First-principles data

When a surface Ge atom (bonded to 3 Ge, and to Cl of the adsorbate; 0.5 Å below the adsorbate-free surface's top heavy atom; one of 2 alike) beside reacted Cl2 (split into 2 × Cl (on Ge)) on clean Ge(100)-p(2×2) with buckled dimers (adsorption density 0.78 nm⁻²) is calculated with r²SCAN+rVV10 (remark: other products may be lower), the shortest bond length Ge-Ge is 2.46 Å, the longest bond length Ge-Ge is 2.53 Å and the bond length Ge-Cl (to the adsorbate) is 2.18 Å.